| crystal | space group | functional | calculated VBM–CBM gap [eV] |
|---|---|---|---|
| InK3Br4 | No. 139 | PBEsol | 2.23 |